Within a mean-field microkinetic model on r2SCAN+rVV10//rev-vdW-DF2 (worse than guessing on published processes), thermal ALD of MoSi₂ from MoF₅ followed by SiCl₄ and then H₂ on the Si-terminated h-MoSi₂(101̄1) surface (doses: 10 Pa for 2 s then 100 Pa for 10 s then 100 Pa for 10 s, with 5 s purges) (remark: this model missed its lab check; saturation is unsure, as dense layers rebuild the surface; no growth of MoSi2; that may be false, as this functional puts deposition too far uphill) is found to have a net growth per cycle of molybdenum at a deposition temperature of 100 °C of 0.00 atoms/nm², a net growth per cycle of silicon at a deposition temperature of 100 °C of 0.00 atoms/nm², a net growth per cycle of molybdenum at a deposition temperature of 200 °C of 0.00 atoms/nm², a net growth per cycle of silicon at a deposition temperature of 200 °C of 0.00 atoms/nm², a net growth per cycle of molybdenum at a deposition temperature of 300 °C of 0.00 atoms/nm² and a net growth per cycle of silicon at a deposition temperature of 300 °C of 0.00 atoms/nm².